Calculated properties

| formula | space group | theory | remark | formation energy referenced to the P-62m phases of CsVF4 and CsCrF4 [meV/atom] |
|---|---|---|---|---|
| Cs3V2CrF12 | Amm2, no. 38 | PBE | doubtful: it includes the strain energy of another functional's geometry | 0.036 |